{"formula": "Ag3Cu5O4", "sg": "Cm", "xc": "GGA-PBEsol", "unit-cell edge length c [Å]": 9.172, "∠(a, c) of the conventional cell [degrees]": 100.6}
{"formula": "monoclinic caustic soda", "case": "neutral interstitial oxygen (O_i), 24 atoms/cell", "xc": "GGA-PBE", "maximum host-atom displacement [Å]": 0.300}
{"formula": "B2 N1 P1(11-20) surface", "sg": "R3m, #160", "case": "7.3 Å thick film", "xc": "GGA-PBE", "calculated lowest direct band-gap energy E_dir [eV]": 0.846}
{"formula": "chalcopyrite AgInSe2", "sg": "I-42d", "case": "(110) surface, 8.6 Å film", "xc": "r²SCAN", "electron affinity (EA) [eV]": 4.46}
{"formula": "indium monobismuthide (InBi)", "sg": "P4/nmm, #129", "case": "(100) face, 14.9 Å thick film", "xc": "WC", "DOS near EF (about ±0.2 eV) [states/eV per atom]": 0.439}
{"formula": "SiGeN2O", "sg": "Cc", "xc": "GGA-PBE", "E_f [eV atom⁻¹]": -1.05}
{"formula": "1T-tin(IV) sulfide", "case": "2D slab, layer number N = 1", "xc": "rev-vdW-DF2", "cleavage energy Ecl [J/m²]": 0.29}
{"formula": "lanthanum cobalt aluminum arsenide La2Co2AlAs", "sg": "P4mm, #99", "case": "neutral arsenic vacancy (VAs), 24 atoms/cell", "xc": "GGA-PBE", "average outward displacement of the defect's nearest neighbors [Å]": 0.063, "maximum host-atom displacement [Å]": 0.114}
{"formula": "zincblende Si0.5Ge0.5(110) surface", "case": "H-terminated 21.8 Å slab", "xc": "DFT-LDA", "ionization potential (IP) [eV]": 4.54}
{"formula": "wurtzite ZnTe", "sg": "P63mc", "lab value": "ZnTe (cubic, F-43m): formation enthalpy = -120 kJ/mol, or -0.622 eV/atom", "xc": "GGA-PBEsol", "E_f [eV atom⁻¹]": -0.38}
{"formula": "w-boron nitride(10-10) surface", "sg": "P63mc, #186", "case": "15.5 Å thick film", "xc": "GGA-PBEsol", "ionization potential (IP) [eV]": 6.51}
{"formula": "InGa2As3", "sg": "Imm2", "case": "(100) surface, 4.1 Å film", "xc": "GGA-PBEsol", "electron affinity (EA) [eV]": 3.67}